Simulation summary

Calculations on an O atom (bonded to 1 In, 1 Ga and 1 Zn at 1.80 to 2.16 Å) in amorphous phase of InGaZnO4 (3 K/ps quench) (sample 2, generated by quenching, no defect introduced) with LAK on r2SCAN geometries (remark: such values missed their lab check; a learned potential made the glass) yield a nuclear quadrupole coupling constant C_Q of ¹⁷O of 4.61 MHz.